Simulation summary

## Ge5Se5S in Cm, #8
PBEsol results
volume: 21.5 Å³/atom

## ordered In0.4Ga0.6P0.2As0.8(010) surface in Imm2, #44, 10.2 Å thick film
PET-OMat-S+D3(BJ) (machine-learned potential) results
surface energy: 0.77 J/m2

## NiCu2Al in I-4m2, neutral Al-on-Ni antisite, 32-atom cell, from the pure elements
SevenNet-0 (machine-learned potential) results
formation energy: 0.08 eV

## Ag2GaAl4 in R-3m
r2SCAN results
density of states within about 0.4 eV of the Fermi level: 0.295 states/eV per atom

## Mn2AsSb in P-6m2, (11-20) surface, 7.5 Å film
HISS results
remark: doubtful: it includes the strain energy of another functional's geometry
surface energy: 0.77 J/m2

## PbC4O4 in I41/amd, #141, neutral point defect O_i, calculated in a cell of 36 atoms
r2SCAN+rVV10 results
net spin moment of the cell: 2 μB
largest spin moment on one atom: 1.568 μB

## rhombohedral GaLaO3 in R-3c, #167, point defect W_Ga, sublattice concentration 1/8
HSE06 results
computed widest gap near the Fermi level: 3.102 eV
computed gap between filled and empty levels: 2.221 eV
net spin moment of the cell: 3 μB
largest spin moment on one atom: 1.544 μB
lab value: undoped GaLaO3 (orthorhombic perovskite, Pnma): band gap 4.4 eV

## SrTaIr2Al intermetallic in I-4m2, #119, (100) face, 8.4 Å thick film
vdW-DF-cx results
density of states within about 0.2 eV of the Fermi level: 0.775 states/eV per atom

## ordered TiPtSe0.5S1.5Te2 in P1, #1
r2SCAN+rVV10 results
computed band gap: 0.00 eV

## GaCdAsSe in R3m, #160
r2SCAN results
shear modulus (Hill average): 28.61 GPa
Young's modulus (Hill average): 74.14 GPa
elastic constant C11: 100.4 GPa
elastic constant C12: 37.37 GPa
elastic constant C13: 36.52 GPa
elastic constant C33: 125.4 GPa

## CoPt2 intermetallic in P-62m, #189, point defect Au_Pt (12-fold site), sublattice concentration 1/18
OFR2 results
density of states within about 0.4 eV of the Fermi level: 1.076 states/eV per atom
spin polarisation near the Fermi level: -56.97 %
net spin moment of the cell: 24.49 μB
largest spin moment on one atom: 2.094 μB

## Ba2Ag4Ga3Al in C222
HISS results
remark: doubtful: the cells may differ in a second way, such as a distortion that only some of them made, so their differences needn't come from the stated change
density of states within about 0.4 eV of the Fermi level: 0.493 states/eV per atom

## V8Au intermetallic in I4/mmm, #139, (101) face, 5.8 Å thick film
HSE06 results
density of states within about 0.2 eV of the Fermi level: 0.804 states/eV per atom

## cubic Laves phase Cr2Nb, point defect Sc_Nb, sublattice concentration 1/8
PBEsol results
substitution energy: 0.08 eV

## Ga2InBAs4 in Cm, #8
MACE-MPA-0 (machine-learned potential) results
elastic Debye temperature: 279.3 K

## Ti3CrMn4 intermetallic in P4/mmm, #123
PET-OMat-S (machine-learned potential) results
volume: 12.7 Å³/atom